* monoclinic AlBa2NdO5(001) slab (P21): DFT (r2SCAN) surface energy 1.0 J/m2
* orthorhombic B4BaS7 (Pmn21): r²SCAN+rVV10 bulk modulus 73 GPa